* Sr2Fe2OSe2F2 (100) [I4/mmm], 4.0 Å film: HSE06 largest spin moment on one atom 3.466 μB
* HfNiCuIn [P-3m1], neutral Ni on the Cu site, 32-atom cell: HSE06 density of states within about 0.4 eV of the Fermi level 0.403 states/eV per atom
* PtZn5Co3 [Imm2]: PET-OMat-S (machine-learned potential) shear modulus (Hill average) 46.54 GPa, Young's modulus (Hill average) 125.3 GPa, highest zone-centre vibration of the computed cell 219.4 cm⁻¹, energy of mixing from PtZn8 and PtCo8 in the I4/mmm structure 25.27 meV/atom, Poisson's ratio (Hill average) 0.346, longitudinal speed of sound in a polycrystal 4.461 km/s
* Zr6MnPb2 [P-62m]: GGA-PBEsol formation energy -0.25 eV/atom
* Sr4PbS5 (100) [I4/mmm], 8.4 Å film: r²SCAN electron affinity 2.38 eV
* Nb3Se5 [P1]: HISS+SOC calculated gap between filled and empty levels 0.000 eV
* Ti6RuFe, (100) film, about 11 Å thick ({110} on the underlying tetragonal axes): r²SCAN work function 4.20 eV
* W2CrSe4Te2 [P3m1], N-on-Se substitution (site 1 of 4), 1 in 16: PBEsol+SOC (remark: doubtful) net spin moment of the cell 0.001 μB, largest spin moment on one atom 0.001 μB
* Sr3NiAg [C2/m]: r²SCAN density of states within about 0.2 eV of the Fermi level 0.807 states/eV per atom
* MnFe3Co [Cmmm], (100) surface, 7.9 Å film: HISS (remark: doubtful: the cells may be in different spin or electronic states, so their differences needn't come from the stated change) density of states within about 0.2 eV of the Fermi level 0.143 states/eV per atom, spin polarisation near the Fermi level 47.93 %
* La7Ni16 [Fmm2], Pt-on-Ni substitution (6-fold site), 1 in 32: HSE06 density of states within about 0.4 eV of the Fermi level 0.393 states/eV per atom
* CrB-type ScSi [Cmcm], Be substituting for Si, 8.33% Be: r²SCAN lattice constant a 3.983 Å, lattice constant b 9.880 Å, lattice constant c 3.663 Å, mean distance from the doped site to its 2 nearest neighbours 2.256 Å, change in volume per atom -0.371 %
* Na2ThAs2 [P-3m1], neutral Th vacancy, 45-atom cell, from the pure elements: HSE06 (remark: doubtful: it includes the strain energy of another functional's geometry) formation energy 8.29 eV
* cotunnite-type MnF2 [Pnma], neutral Li interstitial, 24-atom cell, Mn-rich: r²SCAN (remark: not the ground state) formation energy 1.55 eV
* Sc4Se3S [Cmmm], Cl substituting for Se (site 2 of 2), 1 in 12: r²SCAN density of states within about 0.4 eV of the Fermi level 0.508 states/eV per atom
* MgHfZn2 [Fm-3m], Au-on-Zn substitution, 1 in 16: r²SCAN substitution energy -1.01 eV
* ordered LiTiPtAl0.75Ga0.25 [I4mm]: PET-OMAD-S (machine-learned potential) volume 14.8 Å³/atom
* Y2Zn2Al (100) [P4/mbm], 6.9 Å film: r²SCAN work function 2.90 eV
* TiMoPd6 [Pmm2], neutral Mo on the Ti site, 32-atom cell: r²SCAN density of states within about 0.4 eV of the Fermi level 0.669 states/eV per atom
* Ti3Se4 (010) [C2/m], 8.7 Å film: r²SCAN density of states within about 0.2 eV of the Fermi level 0.776 states/eV per atom
* CoNi7Ge4 [Pm], neutral Ni vacancy (site 5 of 7), 24-atom cell, from the pure elements: PET-OMat-S (machine-learned potential) formation energy 0.70 eV
* Ta4Al3 [P6/mmm], neutral N interstitial, 28-atom cell: GGA-PBEsol density of states within about 0.4 eV of the Fermi level 0.662 states/eV per atom
* Ba2Pt4NiGe3 [P-4m2], neutral Pt vacancy (site 2 of 3), 30-atom cell: vdW-DF3-opt2 density of states within about 0.4 eV of the Fermi level 0.764 states/eV per atom
* Ca2Pt3PdSi4 [C222], neutral Pd on the Pt site (4-fold site), 30-atom cell: r²SCAN mean outward shift of the defect site's first shell of neighbours 0.021 Å, largest shift of a host atom 0.025 Å
* BaNiGa2 [P21/m]: GGA-PBEsol volume 21.2 Å³/atom
* CuZn3Ga (100) [Cmcm], 8.6 Å film: HSE06 calculated band gap 0.00 eV
* Sc2InC [R-3m], Sn-on-In substitution, 1 in 7: r²SCAN substitution energy -0.46 eV
* YScIn2N4 (100) [I-4m2], 7.1 Å film: r²SCAN mean distance to the nearest neighbour 2.261 Å, distance between the film's outermost nuclei 4.779 Å, shortest distance between two atoms 2.190 Å
* AuBi (110) [Fm-3m], 10.3 Å film: HSE06 (remark: doubtful: it includes the strain energy of another functional's geometry) surface energy 0.55 J/m2
* Cu3AsTe4 [Pmn21], Pb substituting for As, 1 in 4: GGA-PBEsol density of states within about 0.4 eV of the Fermi level 0.448 states/eV per atom
* KN2O2SF5 [P21/m], Cl-on-S substitution, 1 in 4: PET-OMat-S+D3(BJ) (machine-learned potential) (remark: doubtful: it relaxed to a cell whose proportions differ from the given one's by over 8%) substitution energy 6.53 eV
* BaAgBiTe3 [P21/m]: r2SCAN+rVV10 electron effective mass 0.24 m_e